First-principles data

Formula	Symmetry	Case	measured	Functional	Calculated energy band gap [eV]
GaSe<sub>2</sub>Tl	No. 140	(100) facet, 11.9 Å thick	bulk GaSe2Tl (C2/c): band gap = 1.93 eV	DFT (r2SCAN)	1.04